bismuthinite (bismuth sulphide) (Pnma)
functional: DFT-HSE06
computed direct gap E_g^dir: 2.00 eV
computed E_g^SOC: 1.46 eV
experiment: band gap 1.3 eV (orthorhombic); Bi2S3 (Pnma): smallest direct gap 1.7 eV (electrodeposited film)